Calculated properties

Task: estimate the HISS+SOC result for Sc2IrAg intermetallic [P4/mmm].
Answer: density of states within about 0.2 eV of the Fermi level 0.411 states/eV per atom and mean Fermi velocity 5.832 10⁵ m/s

Task: estimate the optB88-vdW result for LaNi3Cu2 intermetallic [P6/mmm] (+2.4% biaxial strain in the (0001) plane).
Answer: density of states within about 0.2 eV of the Fermi level 0.600 states/eV per atom, energy relative to the unstrained cell 10.32 meV/atom and mean in-plane stress, positive in tension 4.746 GPa